Calculated properties

| Formula | System | Theory | Remark | Ns↑ − Ns↓ in the atom's PAW sphere [electrons] | p component of the local spin magnetization in the PAW sphere [electrons] | d-orbital spin population in the atom's PAW sphere [electrons] |
|---|---|---|---|---|---|---|
| amorphous InGaZnO4 (cooled at 3 K/ps) | Ga atom (neighbours O at 1.83, 1.86 and 1.86 Å; nearest metal Zn at 2.88 Å; 1.87 Å from the defect) with the most spin in its sphere at an O vacancy (charge +1; the missing O was bonded to 1 In, 1 Ga and 2 Zn; nearest metals Ga at 1.9 Å, Zn at 2.0 Å, Zn at 2.3 Å, In at 2.5 Å and Zn at 3.0 Å) | LAK on r2SCAN geometries | a learned potential made the glass; this form is never the stable one in HSE06 | 0.071 | 0.083 | 0.012 |